LDA run on TiVFe2 (P4/mmm), +2.4% uniaxial strain along [001] finished: density of electronic states g(E) within roughly 0.2 eV on either side of the Fermi level = 1.074 states/eV per atom, average Fermi velocity = 2.197 10⁵ m/s, spin polarisation near the Fermi level = 35.07 %, maximum site-projected spin moment = 0.348 Bohr magnetons